MACE-MPA-0 (machine-learned potential) run on ZrCu6Al (space group P4/mmm, No. 123) (remark: without LO-TO splitting) finished: highest optical phonon frequency at Γ = 264 1/cm
PET-OMat-S (machine-learned potential) run on NbRuCoTi (space group F-43m, No. 216) (remark: not the ground state) finished: V/N = 14.8 Å³ per atom
rVV10 run on WMo2TiSe8 (space group P3m1), +2.4% uniaxial strain along [11-20] finished: density of electronic states g(E) within roughly 0.4 eV on either side of the Fermi level = 0.198 states/eV per atom, strain energy per atom = 4.907 meV/atom, applied uniaxial stress (σ > 0 for tension) = 2.959 GPa
PBEsol run on NiAgCu2Al6 (space group P3m1, No. 156) finished: bulk modulus = 117 GPa
vdW-DF2 run on Co4Ni3Pt (space group P2/m, No. 10) finished: density of electronic states g(E) within roughly 0.2 eV on either side of the Fermi level = 1.085 states/eV per atom, near-E_F spin polarization = -69.66 %, max. atomic spin moment m_s = 1.734 Bohr magnetons
PBEsol run on FeRh3Al2 (space group P4/mmm, No. 123), -0.8% biaxial strain in the (001) plane finished: total magnetic moment per atom = 0.67 Bohr magnetons per atom
PBEsol run on Ti3Si (space group Fm-3m, No. 225) finished: θ_D^el = 388.0 K
PBEsol+DMFT run on FeRhIr4 (space group Amm2) finished: highest long-lived on-site d-electron moment in the paramagnetic (PM) phase = 1.700 Bohr magnetons, highest instantaneous on-site magnetic moment of the d electrons = 2.383 Bohr magnetons, quasiparticle mass renormalization = 1.951
MEAM (force field) run on Mn5FeCo4 (space group P4/mmm, No. 123) finished: bulk modulus = 172 GPa
PBEsol+DMFT run on Ca4Rh2Au2CN (space group I4/mmm, No. 139) finished: highest long-lived on-site d-electron moment in the paramagnetic (PM) phase = 0.026 Bohr magnetons, highest instantaneous on-site magnetic moment of the d electrons = 1.192 Bohr magnetons, quasiparticle mass renormalization = 1.025
r2SCAN run on ordered InP0.4As0.6 (space group I-4m2, No. 119) finished: E_form = -0.38 eV atom⁻¹
HSE06 run on Ca3BeN2O (space group P4/mmm, No. 123) finished: bulk modulus = 98 GPa